DFT results

amorphous Ca₃Al₂ alloy / r2SCAN (remark: a learned potential made the glass) / Kubo-Greenwood resistivity at 300 K: 236 μΩ cm